We ran DFT (r2SCAN) on Co3PtGa5 in R3m and found that its average volume per atom is 13 Å³ per atom. When Zr2Co2GeTe in R3m is calculated with DFT (r2SCAN), the K_0 is 147 GPa. We ran hybrid DFT (HSE06) on Pb4Zr3GeO12 in R3m and found that its static dielectric constant κ is 83. When Cu2SiTe3 in Pnma is calculated with hybrid DFT (HSE06), the calculated E_g^dir is 1.20 eV.